Simulation summary

Calculations on the point defect N_O in orthorhombic TeOF2 (space group Pca21) (dopant: N, 25%) with MGGAC yield a M_tot per cell of 1.019 μB and a maximum local spin moment of 0.632 μB.
Calculations on Nb substituting for Zn (site 2 of 2) in Zn3V2O8 (space group Cmce) (1 in 6) with r2SCAN yield a M_tot per cell of 3 μB and a maximum local spin moment of 0.598 μB.
Calculations on the point defect In_Mn (8-fold site) in rhombohedral La3Mn2Sb3O14 (space group R-3m) (1-in-4 replacement) with r2SCAN (remark: doubtful: the moment doesn't fit the electron count, so bands are partly filled on this k-mesh) yield a M_tot per cell of 15.56 μB and a maximum local spin moment of 4.403 μB.
Calculations on the point defect Rb_Ba (4-fold site) in monoclinic LiBa2ReN4 (space group P21/m) (1-in-8 replacement) with r²SCAN+rVV10 yield a M_tot per cell of 1 μB and a maximum local spin moment of 0.158 μB.
With mBEEF, we obtain for the point defect V_Br^0 (site 1 of 2) in tetragonal Cs2AsBr5 (space group I4mm) (calculated in a cell of 32 atoms) a M_tot per cell of 1 μB and a maximum local spin moment of 0.428 μB.
With PBEsol+U, we obtain for the point defect Pd_Li in antifluorite Li2O (1-in-32 replacement) a M_tot per cell of 1 μB and a maximum local spin moment of 0.608 μB.
With HSE06, we obtain for the point defect Cr_V in tetragonal ZnV2O4 (space group I41/amd) (1-in-8 replacement) a M_tot per cell of 1 μB and a maximum local spin moment of 2.589 μB.
With TASK, we obtain for the point defect V_N^0 (site 2 of 8) in monoclinic YInAl6N8 (space group Pm) (calculated in a cell of 32 atoms) a M_tot per cell of 1 μB and a maximum local spin moment of 0.113 μB.